DFT results

Within r2SCAN ΔSCF on r2SCAN+rVV10 geometries, a C atom (in C9H17N2Zr; bonded to 3 H and N; 1.6 Å above the adsorbate-free surface's top heavy atom) of the adsorbed product of the step ZrCp(NMe2)3 → Zr(C5H5)(NMe2)2* + NMe2* on clean (-111) face of HfO2 in the monoclinic phase (θ = 0.76 nm⁻²) (remark: not checked against measurements; the product may have lower forms) is found to have a core-level C 1s binding-energy shift (relative to C bonded to 3 H and N in gaseous ZrCp(NMe2)3) of 0.26 eV, an initial-state part of the C 1s shift (relative to C bonded to 3 H and N in gaseous ZrCp(NMe2)3) of 1.60 eV and a final-state (screening) part of the C 1s shift (relative to C bonded to 3 H and N in gaseous ZrCp(NMe2)3) of -1.34 eV.
Mo substituting for Ti at the (131) twin boundary in C54 TiSi2 (2.74 solute atoms per nm², with a the shortest axis and c the longest) was studied in PBEsol + Landauer transport (remark: the same calculation in r2SCAN missed its lab check on pure metals' clean boundaries; the solute hardly binds there; the solute's site lies off the boundary plane; may not be converged), where its specific resistance added to the clean boundary's equals 0.7 fΩ m², its specific resistance equals 2.62 fΩ m², its mean electron reflection probability equals 62.0 % and its Landauer conductance per area equals 0.2368 ×10¹⁵ S/m².
An O atom (bonded to 2 In and 1 Ga; 3.43 Å from the defect) at an O vacancy holding one H (charge -1; as H on metal; the missing O was bonded to 2 In and 1 Ga; nearest metals Ga at 1.9 Å, In at 2.3 Å, In at 2.3 Å, In at 3.3 Å and In at 3.5 Å) in a-InGaZnO (In:Ga:Zn = 3:2:1) was studied in LAK on r2SCAN geometries (remark: such values missed their lab check; a learned potential made the glass; it may ionize in a larger cell; metals trap two of the electrons, and in HSE06 such forms are almost never as stable as charge +1), where its quadrupole coupling C_Q of ¹⁷O equals 4.44 MHz.
Within ωB97M-V//ωB97X-D3(BJ), the pre-reaction complex of the gas-phase protolysis BCl2OH + H2O → BCl(OH)2 + HCl (spin multiplicity 1) (remark: not checked against measurements) is found to have an enthalpy at 298 K relative to the separated reactants of -31.4 kJ/mol.
The point defect Na_In in cubic In2O3 (charge 0, C2 symmetry, local vibrational mode: the only one, mainly a stretch of O-O) was studied in HSE06 at r2SCAN's lattice (remark: its lab check passed, but had no case like this), where its harmonic wavenumber equals 901 cm-1.
An O atom (neighbours Ga at 1.84 Å (which has 5 O), In at 2.16 Å (6 O), In at 2.30 Å (6 O)) in amorphous In-Ga oxide (In:Ga = 1:2) (defect-free, quenched sample 4, 1 eV broadening, energy scale calibrated to ZnO's measured peak) was studied in r2SCAN with a full core hole (remark: such values missed their lab check; a learned potential made the glass), where its onset of the O K-edge absorption (where the cross-section reaches 0.25 Mb) equals 531.72 eV, its centroid of the O K-edge absorption (over 528 to 548 eV) equals 538.21 eV, its peak energy of the O K-edge absorption (1st of 2 peaks) equals 533.5 eV and its peak energy of the O K-edge absorption (2nd of 2 peaks) equals 537.0 eV.
Within r²SCAN, the hafnium nitride HfN in Fm-3m (under uniaxial tension along [110], all other stress components relaxed) (remark: past the first instability in r2SCAN) is found to have a true tensile stress (at 20% tensile strain) of 44.8 GPa, a true tensile stress (at 22.5% tensile strain) of 46.3 GPa, a true tensile stress (at 25% tensile strain) of 46.5 GPa, a true tensile stress (at 27.5% tensile strain) of 47.0 GPa, a true tensile stress (at 30% tensile strain) of 47.5 GPa and a true tensile stress (at 32.5% tensile strain) of 47.8 GPa.
Within HSE06 on r2SCAN geometries, an In atom (neighbours O at 2.09, 2.10, 2.10 and 2.25 Å; nearest metal Ga at 3.21 Å; 2.03 Å from the defect) with the most spin in its sphere at an O vacancy with one H 3.3 Å away (charge 0; as H on metal; the missing O was bonded to 2 In, 1 Ga and 1 Zn; the metals nearest to the vacant site are In at 1.9 Å, In at 2.0 Å, In at 2.6 Å, In at 2.8 Å and Ga at 3.4 Å) in a-InGaZnO (In:Ga:Zn = 2:3:1) (remark: not checked against measurements; a learned potential made the glass; this method's Ga and In couplings were 30 to 70% too small in two measured radicals; the isotropic part lacks core polarization; this form is never the stable one in HSE06) is found to have an isotropic ¹¹⁵In hyperfine coupling of 2063 MHz, a principal ¹¹⁵In hyperfine value (smallest in size) of 2012 MHz, a principal ¹¹⁵In hyperfine value (middle in size) of 2016 MHz and a principal ¹¹⁵In hyperfine value (largest in size) of 2163 MHz.
Within LAK on r2SCAN geometries, a Zn atom (neighbours O at 1.89, 1.95 and 2.23 Å; nearest metal Zn at 2.74 Å; 4.93 Å from the defect) at an O vacancy holding one H (charge 0; as H on metal; the missing O was bonded to 1 In and 3 Zn; nearest metals Zn at 1.8 Å, Zn at 1.9 Å, In at 2.1 Å, Zn at 2.3 Å and Zn at 3.4 Å) in amorphous InGaZnO4 of low density (4.75 g/cm³) (remark: not checked against measurements; a learned potential made the glass; the isotropic part lacks core polarization; this form is never the stable one in HSE06) is found to have an isotropic ⁶⁷Zn hyperfine coupling of 162 MHz, a principal ⁶⁷Zn hyperfine value (smallest in size) of 150 MHz, a principal ⁶⁷Zn hyperfine value (middle in size) of 156 MHz and a principal ⁶⁷Zn hyperfine value (largest in size) of 179 MHz.
The recoil ejection of Cl from the surface of rearranged form of bare β-Ga2O3(010), then modified (O replaced by 2 Cl: 2.9 per nm²) (Cl recoil perpendicular to and away from the surface, outermost site, 1 Cl–Ga surface bond, cell area 1.37 nm², 0 K) was studied in PBEsol on r2SCAN geometries (remark: not checked against measurements), where its frozen-atom removal energy (to take neutral Cl far away with every atom frozen) equals 4.29 eV.
Within transition-state theory on RPBE with r2SCAN+rVV10's prefactor, a Sn adatom on Os(0001) (remark: the same calculation in r2SCAN+rVV10 missed its lab check on barriers) is found to have a rate per path of hopping in the easiest direction (25 °C) of 3.2e+10 s⁻¹ and a rate per path of hopping in the easiest direction (100 °C) of 6.9e+10 s⁻¹.
Within PBEsol ΔSCF on r2SCAN+rVV10 geometries, an F atom (bonded to Ta; F-Ta 1.87 Å; one of 4 alike) of intact adsorbed TaF5 on (101)-oriented α-cristobalite SiO2 with a single-silanol surface concentration of 4.9 × 10¹⁴ cm⁻² (θ = 0.61 nm⁻²) (remark: not checked against measurements) is found to have a core-level F 1s binding-energy shift (relative to F bonded to Ta in gaseous TaF5, a mean over 5 such atoms) of -1.54 eV.
Within LAK on r2SCAN geometries, an O atom (bonded to 2 In and 1 Zn; 2.67 Å from the defect) at an O vacancy with one H 2.3 Å away (charge -1; as H on metal; the missing O was bonded to 1 In, 1 Ga and 1 Zn; the metals nearest to the vacant site are Ga at 1.6 Å, In at 1.8 Å, Zn at 2.6 Å, Zn at 2.9 Å and Ga at 3.4 Å) in amorphous In-Ga-Zn oxide (In:Ga:Zn = 2:1:1) (remark: such values missed their lab check; a learned potential made the glass; metals trap two of the electrons, and in HSE06 such forms are almost never as stable as charge +1) is found to have a quadrupole coupling C_Q of ¹⁷O of 2.90 MHz.
Within r2SCAN+rVV10, an O vacancy near the interface of an amorphous Al2O3 layer on a WSe2 monolayer (a-Al2O3 side, 5.5 Å from interface 2, site with 3 Al nearest neighbors) (remark: one site in one model; includes a wider rearrangement of the stack; an unsure charge correction; a lower structure may be missing; the same calculation in HSE06 missed its lab check) is found to have an effective correlation energy U (charge +1) of -0.89 eV.
an adlayer of dmbd on Al/Ru-terminated RuAl(110) (1.01 nm² cell, dmbd: 2,3-dimethylbutadiene) was studied in rev-vdW-DF2 (remark: not checked against measurements; at best metastable in rev-vdW-DF2; a forced packing, past saturation), where its mean adsorption energy per adsorbate (negative if bound) (4.9 per nm²) equals 0.12 eV.
A C atom (in a molecule with no bond to the surface; bonded to 3 H and Si; one of 6 alike) of intact adsorbed SiMe3(NHSiMe3) on surface-hydroxylated (0001) α-Al2O3 (areal density of bridging OH = 15.3 nm⁻²) (θ = 0.73 nm⁻²) was studied in PBEsol ΔSCF on r2SCAN+rVV10 geometries (remark: not checked against measurements), where its core-level C 1s binding-energy shift (relative to C bonded to 3 H and Si in gaseous SiMe3(NHSiMe3)) equals -1.16 eV.